PtHfS₄ (P2/m); MACE-MPA-0+D3(BJ) (machine-learned potential); Hill-averaged shear modulus GH 23.06 GPa; Young's modulus E in the Hill approximation 59.91 GPa; νH 0.299
Ni₂Co₅Fe₉ (P4/mmm); PET-OMat-S (machine-learned potential); Hill-averaged shear modulus GH 61.16 GPa; Young's modulus E in the Hill approximation 163.7 GPa; elastic stiffness c11 202.1 GPa; elastic stiffness c12 146.1 GPa; elastic stiffness c13 157.0 GPa; elastic stiffness c33 197.8 GPa
Pb₅STe₄ (I4/mmm); PET-MAD-S 1.6 (machine-learned potential); Hill-averaged shear modulus GH 20.30 GPa; Young's modulus E in the Hill approximation 52.07 GPa; elastic stiffness c11 67.16 GPa; elastic stiffness c12 44.85 GPa; elastic stiffness c13 7.46 GPa; elastic stiffness c33 105.2 GPa
PdFeB₂ (Pmc2₁); SevenNet-l3i5 (machine-learned potential) (remark: doubtful: it relaxed to a cell whose proportions differ from the given one's by over 8%); Hill-averaged shear modulus GH 36.66 GPa; Young's modulus E in the Hill approximation 104.1 GPa; νH 0.420; longitudinal sound velocity vl (polycrystalline) 5.813 km/s; polycrystalline transverse sound velocity 2.158 km/s; Debye temperature from elastic constants 342.0 K
Pd3Nb2Te8 (Pbam); PET-OMat-S+D3(BJ) (machine-learned potential); Hill-averaged shear modulus GH 21.77 GPa; Young's modulus E in the Hill approximation 55.63 GPa; νH 0.278; longitudinal sound velocity vl (polycrystalline) 3.049 km/s; polycrystalline transverse sound velocity 1.691 km/s; Debye temperature from elastic constants 190.3 K
Ga₅P₄As (R3m); PET-OMAD-S (machine-learned potential); Hill-averaged shear modulus GH 43.53 GPa; Young's modulus E in the Hill approximation 109.5 GPa; elastic stiffness c11 141.8 GPa; elastic stiffness c12 47.22 GPa; elastic stiffness c13 37.20 GPa; elastic stiffness c33 152.0 GPa
ZrHfSi₃ (Cc); PET-OMat-S (machine-learned potential); Hill-averaged shear modulus GH 55.51 GPa; Young's modulus E in the Hill approximation 146.1 GPa; νH 0.316; longitudinal sound velocity vl (polycrystalline) 5.386 km/s; polycrystalline transverse sound velocity 2.795 km/s; Debye temperature from elastic constants 365.5 K
HgPd₅ (P3m1); PET-OMAD-S (machine-learned potential); Hill-averaged shear modulus GH 33.34 GPa; Young's modulus E in the Hill approximation 93.98 GPa; elastic stiffness c11 205.7 GPa; elastic stiffness c12 159.5 GPa; elastic stiffness c13 140.4 GPa; elastic stiffness c33 273.9 GPa